Crystal  Symmetry  Functional  K0 [GPa]
cubic CsNpSe3  Pm-3m, No. 221  r²SCAN+rVV10  46
tetragonal GaPd4Sn3Sr2  P-4m2, No. 115  r²SCAN  82